First-principles data

AgInGeTe4 (I-4), Ag on In's site, in the growth that favours it most; r2SCAN+rVV10 with HSE06 band edges (remark: further charges may be stable); formation energy with Fermi level at valence band top (charge 0): 1.22 eV; formation energy with Fermi level at valence band top (charge -1): 1.36 eV; formation energy with Fermi level at valence band top (charge -2): 1.78 eV
MnFeO(BO3) (Pnma), (010) surface, ending in MnFeO(BO3) over MnFeO(BO3), from the bulk band edges; r2SCAN+U; ionization potential: 4.43 eV